First-principles data

| compound | space group | theory | calculated energy gap including spin-orbit interaction [eV] |
|---|---|---|---|
| LaPtAl₄Ge₂ | R3̄m | r2SCAN | 0.00 |
| Fe₂Ni₂PdPt₂ | C2/m | r2SCAN | 0.00 |